Computed values

Ni₂Cu₇ [P3̄1m] by EAM (force field) -> mean atomic volume 12 Å³/atom